DFT results

Formula & Symmetry & Case & Method & Cell volume per atom [A^3/atom] \\
\hline
InBa2O3Br & P4/nmm & -2% equibiaxial strain in (001) & PET-OMat-S (machine-learned potential) & 21 \\
AlCsSe3 & Cc & -0.8% equibiaxial strain in (001) & BEEF-vdW & 36 \\
Au4VNb3 & I4/mmm & - & PBEsol & 16 \\
GaAl3Cu2O8 & R-3m & - & MACE-MPA-0 (machine-learned potential) & 10 \\
Sn2ZrBa3O9 & P-3m1 & - & r²SCAN & 14 \\
Sn2ZrS6 & R-3 & - & SCAN+rVV10 & 23 \\
Al3CoIr2Ti3 & P-62m & - & r2SCAN+rVV10 & 15 \\
Al2AgLiTe4 & I-4 & - & LDA & 29 \\